First-principles data

Ca10Si6F [I-42m] by DFT (r2SCAN) -> average Bader volume of Ca 15.6 Å^3, average Bader volume of Si 42.7 Å^3, average Bader volume of F 14.8 Å^3
Hf3Mn3Ge2Si [P-62m] by DFT (r2SCAN) -> average Bader volume of Hf 14.6 Å^3, average Bader volume of Mn 13.7 Å^3, average Bader volume of Ge 21.4 Å^3, average Bader volume of Si 18.1 Å^3